Simulation summary

| Formula | Space group | Case | Functional | Remark | Result | measured |
|---|---|---|---|---|---|---|
| LiCuAg2Cl4 | Fmm2 | - | DFT (PBEsol) | - | volume 22.1 Å³ per atom | - |
| Ag2Cu5 | I4/mmm | started as I4/mmm | SevenNet-l3i5 (machine-learned potential) | - | lowest optical phonon at the zone centre (negative if imaginary) 69.62 cm⁻¹ | - |
| Mg3N2 | P-3m1 | - | vdW-DF3-opt1 | - | formation energy -0.84 eV per atom | Mg3N2 (Ia-3): formation enthalpy = -461.2 kJ/mol (298 K) |
| RhSn2 | Cmce | +2% uniaxial strain along [100], other dimensions held | PBEsol+DMFT | - | largest lasting moment of a d shell in the paramagnet 0.012 μB; largest instantaneous moment of a d shell 1.132 μB; mass enhancement of the quasiparticles 1.040 | - |
| tetragonal ZnHfN2 | I41/amd | - | DFT (r2SCAN) | - | formation energy -1.19 eV per atom | - |
| monoclinic C2H5N7O4 | P21/c | under 1 GPa pressure | CHGNet 0.3.0+D3(BJ) (machine-learned potential) | doubtful: it relaxed to a cell whose proportions differ from the given one's by over 8%; without LO-TO splitting | highest zone-center phonon frequency 3238 cm⁻¹ | - |
| monoclinic Ag3AuIn5Sn3 | Cm | - | DFT (r2SCAN) | - | formation energy -0.06 eV per atom | - |
| orthorhombic Mg3HfTi2Pt6 | Cmmm | - | optB86b-vdW | - | density of states within about 0.4 eV of the Fermi level 0.550 states/eV per atom; spin polarisation near the Fermi level 5.56 %; largest spin moment on one atom 0.529 μB | - |
| tetragonal VNb9 | P4/mmm | - | GFN1-xTB (tight binding) | - | volume 17.8 Å³ per atom | - |
| tetragonal Ba2Pt3CuSn4 | P-4m2 | [001] axis strained uniaxially by +4.5% | hybrid DFT (HSE06) | - | volume 24.4 Å³ per atom | - |
| monoclinic Li2SnGeS4 | Cm | biaxial ε∥ = -0.5%, (100) plane | PET-OMat-S (machine-learned potential) | - | volume 21.9 Å³ per atom | - |
| LaNi2S4 | I41/a | no spin | DFT (r2SCAN) | - | volume 19.3 Å³ per atom | - |